Calculated properties

compound & space group & case & method & remark & result \\
\hline
interstitial O in amorphous InGaZnO4 (cooled at 3 K/ps) & - & charge -2, as an oxide ion, with O bonded to Ga at 1.89 Å, Zn at 1.92 Å, In at 2.14 Å & r²SCAN & a learned potential made the glass & highest harmonic vibrational frequency of the defect atoms (host fixed) 600 1/cm; AIM charge q(O) of that atom -1.32 e \\
amorphous indium-zinc oxide (1:3 In:Zn) & - & O atom (neighbours In at 2.10 Å (which has 5 O), Zn at 2.14 Å (4 O), In at 2.16 Å (5 O), In at 2.20 Å (6 O); 2.87 Å from the defect) at an O vacancy holding one H (charge +1; as H on metal; the missing O was bonded to 2 In and 2 Zn; nearest metals In at 2.1 Å, Zn at 2.2 Å, In at 2.5 Å, Zn at 2.7 Å and Zn at 2.7 Å) & LAK ΔSCF on r²SCAN geometries & not checked against measurements; a learned potential made the glass; without the cell's charged background, about 0.2 eV higher per unit of positive charge & oxygen 1s core-level binding energy minus its mean value in the film without defects 0.21 eV \\
a-Si$_3$N$_4$ with 4.3 NH$_2$/nm² and 4.3 NH/nm² & - & tris(dimethylamino)(methyl)silane adsorbed, 1.16 nm² supercell & transition-state theory on rev-vdW-DF2//r²SCAN+rVV10 & not checked against measurements; one patch of a glass that a learned potential made; the slab has a lower form & Arrhenius activation energy for molecular desorption (250 °C) 0.58 eV; log10 k$_{des}$ (k$_{des}$ in s⁻¹) for desorption of the intact molecule at 150 °C 11.4; log10 k$_{des}$ (k$_{des}$ in s⁻¹) for desorption of the intact molecule at 250 °C 12.8 \\
C & #227 & Cl interstitial, q = -1, n$_{def}$ = 1 × 10²⁰ cm⁻³, no scattering by free carriers & PBEsol (partly with r²SCAN force constants) + T-matrix and Boltzmann transport & the same calculation in r2SCAN missed its lab check on dopants that give free carriers; from a small supercell, whose images affect the defect strongly & κ$_{lat}$ at 300 K with defect-induced IFC changes alone (defect mass set to zero) 877 W/mK \\